First-principles data

We ran HSE06+SOC on CB electrons in barium strontium gold phosphide BaSrAuP (F-43m) and found that its peak thermoelectric power factor per relaxation time at 300 K is 20 ×10¹⁰ W/(m K² s), its peak thermoelectric power factor per relaxation time at 600 K is 54 ×10¹⁰ W/(m K² s) and its peak thermoelectric power factor per relaxation time at 900 K is 93 ×10¹⁰ W/(m K² s).